Simulation summary

compound, symmetry, theory, result, measured
CaPt2Ga, R-3m, DFT (r2SCAN), interband part of Im ε(ω) at a photon energy of 3 eV 9.2; interband part of Im ε(ω) at a photon energy of 5 eV 5.9, -
rhombohedral LaSc2Au4Al, "R-3m, rhombohedral", DFT (r2SCAN), average net Bader charge per La atom 1.65 e; average net Bader charge per Sc atom 1.63 e; average net Bader charge per Au atom -1.55 e; average net Bader charge per Al atom 1.29 e, -
tetragonal Sr2Pd4In3Sn, "P-4m2, tetragonal", DFT (r2SCAN), reflectance (λ = 450 nm) 49 %; reflectance (λ = 550 nm) 72 %; reflectance (λ = 633 nm) 76 %; reflectance (λ = 650 nm) 76 %, -
hexagonal EuCdPb, "P63mc, hexagonal", DFT (r2SCAN), orbital-resolved DOS at E_F for Eu 5d (eV⁻¹ per Eu atom) 0.15; orbital-resolved DOS at E_F for Eu 4f (eV⁻¹ per Eu atom) 0.10; orbital-resolved DOS at E_F for Cd 4d (eV⁻¹ per Cd atom) 0.004; orbital-resolved DOS at E_F for Pb 6s (eV⁻¹ per Pb atom) 0.006; orbital-resolved DOS at E_F for Pb 6p (eV⁻¹ per Pb atom) 0.097, -
triclinic C25H35NO4, "P1, triclinic", r2SCAN+rVV10, elastic constant C24 0.0 GPa; elastic constant C25 1.5 GPa; elastic constant C26 2.7 GPa; elastic constant C34 0.0 GPa; elastic constant C35 -4.2 GPa; elastic constant C36 -2.7 GPa, -
monoclinic Au8Zn2Al, "C2/m, monoclinic", DFT (r2SCAN), orbital-resolved DOS at E_F for Au 5d (eV⁻¹ per Au atom) 0.074; orbital-resolved DOS at E_F for Zn 3d (eV⁻¹ per Zn atom) 0.005; orbital-resolved DOS at E_F for Al 3p (eV⁻¹ per Al atom) 0.39, -
orthorhombic CoNiRh, "Imm2, orthorhombic", DFT (r2SCAN), interband part of Im ε(ω) at a photon energy of 3 eV 15; interband part of Im ε(ω) at a photon energy of 5 eV 5.1, -
Ni5RhIn3Sn3, Pmm2, DFT (r2SCAN), CIE L* 77; CIELAB red-green coordinate a* 3; CIE 1976 b* coordinate 13; chroma (C*_ab) 13, -
orthorhombic CaCu4S3, "Cmcm, orthorhombic", DFT (r2SCAN), hole effective mass along a 0.23 m_0; hole mass parallel to the c-axis 1.9 m_0; effective mass of holes in the b direction 3.2 m_0, -
HfCuGa5, P4/mmm, DFT (r2SCAN), orbital-resolved DOS at E_F for Hf 5d (eV⁻¹ per Hf atom) 0.46; orbital-resolved DOS at E_F for Cu 3d (eV⁻¹ per Cu atom) 0.11; orbital-resolved DOS at E_F for Ga 4s (eV⁻¹ per Ga atom) 0.091; orbital-resolved DOS at E_F for Ga 4p (eV⁻¹ per Ga atom) 0.20, -
triclinic Mg2ScWO6, "P1, triclinic", r2SCAN+U shifted to the HSE06 gap, calculated E_onset − E_g 0.08 eV; direct-transition absorption onset at α = 10 × 10⁴ cm⁻¹ 4.46 eV; direct optical absorption coefficient α at λ = 589 nm 2.4 per μm; limiting efficiency of a 0.5-micrometre-thick solar cell based on the direct absorption spectrum 17.3 %, -
monoclinic LiWBr6, "C2/m, monoclinic", r2SCAN+U+rVV10, n(W 5d) per atom summed over filled states 4.3; n(Br 4p) per atom summed over filled states 5.3; centre of gravity of the occupied Br 4p states with respect to the top of the valence band -1.83 eV, -
tetragonal Ba2AgGa7, "P-4m2, tetragonal", DFT (r2SCAN), density of states at the Fermi level 0.34 per eV per atom, -
LiCa2LaTe4, P2/m, r2SCAN+rVV10, hull distance 36 meV per atom; atomization energy per atom 4.27 eV per atom; density ρ 4.78 g/cc; energy of formation including the spin-orbit interaction -1.729 eV per atom, -
monoclinic Sr3MgSi2O8 (tristrontium magnesium disilicate), "C2/c, monoclinic", DFT (r2SCAN), ΔH_f -3.26 eV per atom, Sr3MgSi2O8 (P21/c): formation enthalpy = -3.28 eV/atom (298 K)
Cu5Cr2O2(PO4)4, C2, r2SCAN+U shifted to the HSE06 gap, n_∞ 1.90; high-frequency relative permittivity 3.60; n at 589 nm 1.97; long-wavelength Δn 0.129; Δn(589 nm) 0.157; reciprocal dispersive power 13, -